Calculations on Mg3V2O8 in Cmce with DFT-LDA yield a calculated Eg^dir of 3.304 eV. When it is measured, the optical gap is 3.85 eV (fundamental absorption boundary, optical absorption).

With GGA-PBEsol, we obtain for monoclinic MgCd₂SeTe₂ in C2 a length of lattice vector a of 7.505 angstrom, a cell length b of 4.452 angstrom, a unit-cell parameter c of 10.11 angstrom, a density of 5.734 g/cm³, an average nearest-neighbor distance of 2.737 angstrom and an avg. distance from Se to its 4 NNs of 2.687 angstrom.